BaNiRu₂O₈ [C2/m, No. 12] was studied in r²SCAN+U shifted to the HSE06 gap, where its refractive index at 589 nm (at 28° from a) equals 2.25, its refractive index at 589 nm (along b) equals 2.41 and its refractive index at 589 nm (at 34° from c) equals 2.42.

Within r²SCAN shifted to the HSE06 gap, Sr₂Cu₂TeO₆Br₂ [P2₁/c, No. 14] is found to have a refractive index at 589 nm (at 21° from a) of 1.80, a refractive index at 589 nm (at 26° from c) of 1.86 and a refractive index at 589 nm (along b) of 1.96.

Within r²SCAN+rVV10 shifted to the HSE06 gap, Cs₄SrCl₆ [R3̄c, No. 167] is found to have a refractive index at 589 nm (across c) of 1.62 and a refractive index at 589 nm (along c) of 1.63.

CaAg4Cl6 [Cm] was studied in r²SCAN+rVV10 shifted to the HSE06 gap, where its refractive index at 589 nm (nearly perpendicular to the ab plane) equals 1.96, its refractive index at 589 nm (along b) equals 1.97 and its refractive index at 589 nm (at 6° from a) equals 2.03.

Within r²SCAN shifted to the HSE06 gap, AgAl₁₁O₁₇ [Cmcm, No. 63] is found to have a refractive index at 589 nm (along a) of 1.67, a refractive index at 589 nm (along b) of 1.66 and a refractive index at 589 nm (along c) of 1.67.

BaGaO(BO₃) [Pccn, No. 56] was studied in r²SCAN shifted to the HSE06 gap, where its refractive index at 589 nm (along a) equals 1.67, its refractive index at 589 nm (along b) equals 1.64 and its refractive index at 589 nm (along c) equals 1.69.

Within r²SCAN shifted to the HSE06 gap, delta-Ho₂Si₂O₇ [Pnma, No. 62] is found to have a refractive index at 589 nm (along a) of 1.74, a refractive index at 589 nm (along b) of 1.75 and a refractive index at 589 nm (along c) of 1.74.

Within r²SCAN+rVV10 shifted to the HSE06 gap, CaZn₂(BO₃)₂ [P3̄, No. 147] is found to have a refractive index at 589 nm (across c) of 1.75 and a refractive index at 589 nm (along c) of 1.68.

Within r²SCAN shifted to the HSE06 gap + spin-orbit coupling, Pb3Se2I2 [C2/m] is found to have a refractive index at 589 nm (at 27° from c) of 3.67, a refractive index at 589 nm (at 19° from a) of 4.28 and a refractive index at 589 nm (along b) of 4.36.

C₁₆H₃₆N₄NiO₄P₂S₄ [P1̄, No. 2] was studied in r²SCAN+rVV10 shifted to the HSE06 gap, where its refractive index at 589 nm (at 33° from a) equals 1.60, its refractive index at 589 nm (at 44° from b) equals 1.73 and its refractive index at 589 nm (at 46° from c) equals 1.80.

Ca₄PbPo₅ [I4/mmm, No. 139] was studied in r²SCAN shifted to the HSE06 gap + spin-orbit coupling, where its refractive index at 589 nm (across c) equals 2.18 and its refractive index at 589 nm (along c) equals 3.67.

RbLiPbCl₄ [P2₁/m, No. 11] was studied in r²SCAN+rVV10 shifted to the HSE06 gap, where its refractive index at 589 nm (along b) equals 1.84, its refractive index at 589 nm (nearly perpendicular to the bc plane) equals 1.88 and its refractive index at 589 nm (at 9° from c) equals 1.91.

Within r²SCAN shifted to the HSE06 gap, FrCuZrS3 [Cmcm] is found to have a refractive index at 589 nm (along a) of 2.95, a refractive index at 589 nm (along b) of 2.61 and a refractive index at 589 nm (along c) of 3.29.

Na₃BaSr₂BiSb₂ [Amm2, No. 38] was studied in r²SCAN shifted to the HSE06 gap + spin-orbit coupling, where its refractive index at 589 nm (along a) equals 3.41, its refractive index at 589 nm (along b) equals 4.03 and its refractive index at 589 nm (along c) equals 4.17.

Within r²SCAN shifted to the HSE06 gap, Pb₄LuSb₃O₁₃ [R3m, No. 160] is found to have a refractive index at 589 nm (across c) of 2.26 and a refractive index at 589 nm (along c) of 2.28.

Within r²SCAN+rVV10 shifted to the HSE06 gap, C26H26Cd2N4O10 [P-1] is found to have a refractive index at 589 nm (at 49° from a) of 1.61, a refractive index at 589 nm (at 31° from b) of 1.80 and a refractive index at 589 nm (at 40° from c) of 1.88.

Pb₂CdO₂I₂ [C2/m, No. 12] was studied in r²SCAN shifted to the HSE06 gap + spin-orbit coupling, where its refractive index at 589 nm (at 43° from c) equals 2.48, its refractive index at 589 nm (along b) equals 2.61 and its refractive index at 589 nm (at 11° from a) equals 2.72.

Within r²SCAN+U+rVV10 shifted to the HSE06 gap, CsSrCo2Br8 [P-1] is found to have a refractive index at 589 nm (at 36° from c) of 1.53, a refractive index at 589 nm (at 49° from a) of 1.78 and a refractive index at 589 nm (at 15° from b) of 1.97.

NiGa₂O₄ [Imma, No. 74] was studied in r²SCAN+U shifted to the HSE06 gap, where its refractive index at 589 nm (along a) equals 1.95, its refractive index at 589 nm (along b) equals 1.98 and its refractive index at 589 nm (along c) equals 1.97.

Na₂CN₂ [C2/m, No. 12] was studied in r²SCAN shifted to the HSE06 gap, where its refractive index at 589 nm (along b) equals 1.53, its refractive index at 589 nm (at 18° from a) equals 1.54 and its refractive index at 589 nm (at 37° from c) equals 2.11.

Within r²SCAN shifted to the HSE06 gap, Y₂AgBiO₆ [R3, No. 146] is found to have a refractive index at 589 nm (across c) of 2.27 and a refractive index at 589 nm (along c) of 2.21.

K3Sm3HfS8 [R-3m] was studied in r²SCAN+rVV10 shifted to the HSE06 gap, where its refractive index at 589 nm (across c) equals 2.41 and its refractive index at 589 nm (along c) equals 2.19.

Na₃LiCe₃S₈ [R3̄m, No. 166] was studied in r²SCAN shifted to the HSE06 gap, where its refractive index at 589 nm (across c) equals 3.14 and its refractive index at 589 nm (along c) equals 2.53.

Ba2CuMo2F14 [C2/c] was studied in r²SCAN+U shifted to the HSE06 gap, where its refractive index at 589 nm (at 27° from c) equals 1.63, its refractive index at 589 nm (at 23° from a) equals 1.65 and its refractive index at 589 nm (along b) equals 1.65.